Within ωB97M-V//ωB97X-D3(BJ), the gas-phase dissociation InMeCl2⁺ → InCl2⁺ + CH3 (remark: not checked against measurements) is found to have a dissociation energy at 0 K of 0.91 eV.
Within ωB97M-V//ωB97X-D3(BJ), the gas-phase dissociation PCl2(OSiMe3)⁻ → PCl2 + OSiMe3⁻ (remark: not checked against measurements) is found to have a dissociation energy at 0 K of 2.45 eV.
the gas-phase dissociation MoOCl(OtBu)⁺ → MoOCl⁺ + OtBu was studied in ωB97M-V//ωB97X-D3(BJ) (remark: not checked against measurements), where its dissociation energy at 0 K equals 4.51 eV.
removal of one neutral oxygen atom from gaseous AsOI₂⁻ to leave AsI₂⁻ was studied in ωB97M-V//ωB97X-D3(BJ) (remark: not checked against measurements; a ground state's spin is unsure), where its dissociation energy at 0 K equals 5.37 eV.